Simulation summary

The (100) surface of RbNaO in P4/nmm (4.0 Å film) was studied in HSE06, where its ionization potential equals 2.54 eV. Within LDA, a Cd₃SSeTe(010) slab in Cc (7.5 Å slab) is found to have an ionization potential of 5.75 eV. Within N12, a 2D slab of PbZnTe$_{2}$ (lead zinc telluride) in R3m, No. 160 (1L) (remark: doubtful) is found to have an ionization potential of 5.21 eV. A (110) slab of Sc$_{4}$GeTe$_{4}$ in C2/m, No. 12 (3.8 Å thick layer) was studied in HSE06, where its ionization potential equals 4.92 eV. A 2D slab of AsSe$_{2}$ in C2/m, No. 12 (3-layer stack) was studied in PBEsol+D3, where its ionization potential equals 4.97 eV. A (001) slab of BaMgO$_{2}$ (barium magnesium oxide) in Pnma, No. 62 (18.0 Å thick layer) was studied in HISS+SOC, where its ionization potential equals 6.23 eV. The (100) surface of AgIBr2 in C2/m (14.7 Å film) was studied in LDA, where its ionization potential equals 5.83 eV. Within HSE06, a (010) slab of CaYCuTe$_{3}$ (calcium yttrium copper telluride) in P2$_{1}$/m, No. 11 (8.4 Å thick layer) is found to have an ionization potential of 5.33 eV. Within r2SCAN+rVV10, a (010) slab of K$_{5}$AuCl$_{4}$ (potassium gold chloride) in C2/m, No. 12 (4.4 Å thick layer) is found to have an ionization potential of 5.16 eV. A (100) slab of Rb$_{2}$NaMnF$_{6}$ (rubidium sodium manganese fluoride) in I4/mmm, No. 139 (5.9 Å thick layer) was studied in PBEsol, where its ionization potential equals 4.62 eV. Within PBEsol, a (11$\bar{2}$0) slab of In$_{5}$NP$_{2}$Sb$_{2}$ in R3m, No. 160 (4.2 Å thick layer) is found to have an ionization potential of 5.25 eV. Within PBEsol, a (11$\bar{2}$0) slab of SrCuSb (strontium copper antimonide) in P6$_{3}$/mmc, No. 194 (6.7 Å thick layer) is found to have an ionization potential of 3.85 eV. Within mBEEF, the (010) surface of Ag2GeTe3 in Cc (13.3 Å film) is found to have an ionization potential of 5.29 eV. Within r2SCAN, a (010) slab of SrTlO$_{2}$Br in P2$_{1}$/m, No. 11 (4.4 Å thick layer) is found to have an ionization potential of 6.04 eV. A (010) slab of Cu$_{2}$ZnSiS$_{3}$Se in Cm, No. 8 (14.8 Å thick layer) was studied in PBEsol, where its ionization potential equals 5.54 eV. Within HSE06+D3(BJ), a sheet of CrI3 in R-3 (2 layers) is found to have an ionization potential of 6.39 eV. Within HISS, a (11$\bar{2}$0) slab of Mg$_{2}$Pb$_{2}$SnS$_{5}$ (magnesium lead tin sulfide) in R3m, No. 160 (3.9 Å thick layer) is found to have an ionization potential of 5.83 eV. A thin film exposing the (001) face of Tl$_{2}$ZrBr$_{6}$ (thallium zirconium bromide) (roughly 12 angstroms thick, using the ordered phase's crystallographic axes, outermost bromine atoms replaced by chlorine) was studied in N12-SX, where its ionization potential equals 7.15 eV. Within HISS, a neutral missing iodine atom in a sheet of CuI (copper iodide) (36-atom simulation cell) is found to have an ionization potential of 6.10 eV. Within HSE06, a (010) slab of MgTe$_{2}$ (magnesium telluride) in Pnnm, No. 58 (7.0 Å thick layer) is found to have an ionization potential of 5.29 eV. A (100) slab of ordered FrBr$_{0.8}$I$_{0.2}$ in Immm, No. 71 (5.2 Å thick layer) was studied in r2SCAN, where its ionization potential equals 5.37 eV. Within r2SCAN+rVV10, a (010) slab of Ca$_{2}$HfPbO$_{6}$ (calcium hafnium lead oxide) in P2$_{1}$/c, No. 14 (11.6 Å thick layer) is found to have an ionization potential of 6.48 eV. Within HSE06, a (11$\bar{2}$0) slab of double perovskite La$_{2}$FeCoO$_{6}$ in R$\bar{3}$, No. 148 (8.2 Å thick layer) is found to have an ionization potential of 6.16 eV. Within PBEsol+D3(BJ), a (100) slab of Ba$_{2}$CdAsBi in Cmc2$_{1}$, No. 36 (9.4 Å thick layer) is found to have an ionization potential of 3.28 eV. A 2D slab of PtSe$_{2}$Br$_{2}$ in C2/m, No. 12 (3-layer stack) was studied in rVV10, where its ionization potential equals 6.16 eV. Within r2SCAN, a 2D slab of ordered InTe$_{0.125}$S$_{0.25}$Se$_{0.625}$ (remark: doubtful) is found to have an ionization potential of 6.10 eV. Within HISS, the (11-20) surface of CdZn3S4 in R3m (3.9 Å film) is found to have an ionization potential of 7.21 eV. A (010) slab of Ti$_{2}$GeO$_{6}$ in C2/c, No. 15 (12.3 Å thick layer) was studied in PBEsol, where its ionization potential equals 6.52 eV. A thin film exposing the (11$\bar{2}$0) face of MgCuAs (magnesium copper arsenide) (roughly 8 angstroms thick, using the ordered phase's crystallographic axes, outermost magnesium atoms replaced by cadmium) was studied in r2SCAN, where its ionization potential equals 4.76 eV. A (100) slab of CsBeF$_{3}$ (cesium beryllium fluoride) in P2$_{1}$2$_{1}$2$_{1}$, No. 19 (9.6 Å thick layer) was studied in PBEsol, where its ionization potential equals 6.89 eV. A (110) slab of NaCaP (sodium calcium phosphide) in F$\bar{4}$3m, No. 216 (14.2 Å thick layer) was studied in optB88-vdW, where its ionization potential equals 4.00 eV. A (010) slab of In$_{2}$MnZr$_{2}$S$_{6}$ (indium manganese zirconium sulfide) in C2/m, No. 12 (16.3 Å thick layer) was studied in HSE06 (remark: not the ground state), where its ionization potential equals 5.30 eV.